DFT results

Within HSE06 on r2SCAN geometries, an In atom (with a share of the trapped electrons; neighbours O at 2.10, 2.12 and 2.15 Å; nearest metal Ga at 3.12 Å; 1.69 Å from the defect) at an O vacancy (charge 0; the missing O was bonded to 3 In and 1 Ga; nearest metals In at 1.7 Å, In at 2.2 Å, Ga at 2.2 Å, In at 2.3 Å and Ga at 3.5 Å) in amorphous form of InGaZnO$_4$ (remark: such values missed their lab check, which had only other elements; a learned potential made the glass; it may ionize in a larger cell) is found to have a QCC C_Q for In-115 of 167 MHz and a quadrupole asymmetry parameter η of 0.45.